Formula, System, Functional, Remark, O K-edge absorption onset at a cross section of 0.25 Mb [eV], Centroid energy of the O K-edge absorption spectrum between 528 and 548 eV [eV], 1st peak energy in O K-XANES (of 4 peaks) [eV], O K-edge photoabsorption peak location (no. 2 of 4) [eV], O K-edge absorption peak energy (3rd of 4 peaks) [eV], Photon energy of the 4th of 4 absorption maxima at the oxygen K edge [eV]
glassy InGaZnO₄, "O atom (neighbours Zn at 1.90 Å (which has 3 O), Zn at 1.96 Å (4 O), In at 2.15 Å (6 O), In at 2.35 Å (6 O)), defect-free, melt-quenched sample 8, broadened by 1 eV, energy scale aligned to the experimental peak of ZnO", r²SCAN with half a core hole, such values missed their lab check; a learned potential made the glass, 531.84, 538.65, 534.1, 537.9, 541.0, 545.6